Simulation summary

| Crystal | Space group | Method | non-dissociative H<sub>2</sub>O adsorption energy for structures optimised and evaluated with a machine-learning interatomic potential [eV] |
|---|---|---|---|
| (0 0 1) CaHf<sub>2</sub>Ir<sub>3</sub> surface | P4/mmm, tetragonal | PET-MAD | -0.83 |